DFT results

OH-terminated amorphous SiO2 (4.1 OH nm⁻²), reaction O-H* + Ru(dmbd)(CO)3 → O-Ru(CO)3(dmbd·H)* (Ru(dmbd)(CO)3 = tricarbonyl(2,3-dimethylbutadiene)ruthenium) at a full inhibitor layer of butylphosphonic acid (bound by BuPO3H2 + OH* → PC4H10O3* + H2O; 3.4 per nm²), less one molecule per cell,, slab cell with a surface area of 1.45 nm²; r²SCAN+rVV10 (remark: an unconfirmed saddle; one patch of a glass that a learned potential made; the slab has a lower form); Bader charge of the reacting O atom at the transition state -1.52 e; Bader charge of the reacting H atom at the transition state 0.27 e; Bader charge of the reacting Ru atom at the transition state 0.96 e; Bader charge of the reacting C atom at the transition state -0.22 e